Computed values

the reaction Mo(NH)Cl3* → Mo(HCl)NCl2* on Mo/N-terminated β-Mo2N(001) by rev-vdW-DF2 (remark: this method puts whole depositions too far uphill; the program warned about an electronic state; a bond is so stretched that an adsorbate may be little more than its pieces) → reaction energy (each species adsorbed separately) 2.07 eV